Computed values

1. aqueous [Hf(C4H5NO4)(OH)2(H2O)3], dodecahedral, singlet, ligand bound by 1 amine N and 2 carboxyl O; ligand, in any protonation state: iminodiacetate: ωB97M-V/SMD//B3LYP-D4 with no outer waters highest occupied molecular orbital (HOMO) energy -10.002 eV, LUMO energy (may be a diffuse state) 0.603 eV, ΔE_solv (continuum model) -242.2 kJ/mol, electric dipole moment (μ) 10.70 D
2. pristine (001) facet of C54-type TiSi2, surface Ti atom (bonded to 8 Si, and to F of the adsorbate; level with the adsorbate-free surface's top heavy atom) beside intact adsorbed CH3F, adsorption density 0.64 nm⁻²: RPBE ΔSCF on r²SCAN+rVV10 geometries (remark: its lab check passed, but had no case like this; the thin slab distorts; the surface is metastable, as it has a lower form) Ti 2p3/2 core-level shift with respect to the substrate line 0.58 eV
3. amorphous InGaZnO4 slab bearing 6.9 OH per square nanometer of surface, band of the O-H stretch of OH bonded to Ga (one mode per cell) at the reacting site before the step O-SiH2(NEt2)* + H2O → O-SiH2(OH)* + HNEt2 (earlier: SiH2(NEt2)2 binds at O-H and loses NEt2 as HNEt2), A_cell = 1.2 nm²: GGA-PBEsol (remark: one small patch, and a learned potential made the glass) average length of the stretching bonds 0.973 Å
4. decomposition of surface-bound CH3CH2OH to surface-bound CH2CH2OH and H on Ru(0001) with 2.9 coadsorbed PF3 per nm², lateral cell area: 1.02 nm²: RPBE//rev-vdW-DF2 (remark: not checked against measurements) ΔE of reaction with adsorbates at infinite separation 0.28 eV
5. gas-phase ligand exchange between Ti(CH3CH(CH3)O)4 and SiH2Cl2 giving Ti(CH3CH(CH3)O)3Cl and SiH2ClOCH(CH3)2: PW6B95-D3(BJ)//ωB97X-D3(BJ) (remark: not checked against measurements) ΔH‡ (298 K, singlet path, vs. separated reactants) -5.0 kJ/mol
6. amorphous In-Zn oxide (In:Zn = 2:1), Zn atom (bonded to 4 O; 2.37 Å from the defect) at interstitial H (charge -1; as H on metal; nearest metals Zn at 1.6 Å, Zn at 2.4 Å, In at 2.7 Å, In at 3.3 Å and In at 3.4 Å): LAK on r²SCAN geometries (remark: such values missed their lab check; a learned potential made the glass; usually not the lowest form at this charge; the sign means little, as η is near 1) ⁶⁷Zn quadrupole coupling C_Q (eQV_zz/h) 38.7 MHz
7. gaseous Mo(NH2)2Cl3: ωB97X-D3(BJ) net dipole moment 2.09 D
8. non-crystalline In-Zn oxide of metal composition In:Zn = 1:5, H atom (of a hydroxyl; nearest O at 0.999 and 1.71 Å; its O has Zn at 2.01 Å (which has 4 O), Zn at 2.06 Å (4 O), In at 2.17 Å (5 O)) at an O vacancy holding two H (charge +2; as one H on metal and a hydroxyl; the missing O was bonded to 4 Zn; nearest metals Zn at 1.9 Å, Zn at 2.0 Å, Zn at 2.2 Å, Zn at 2.4 Å and Zn at 2.7 Å): HSE06 on r²SCAN geometries (remark: such values missed their lab check, which had only other elements; a learned potential made the glass) ²H C_Q 0.195 MHz, electric field gradient asymmetry parameter 0.04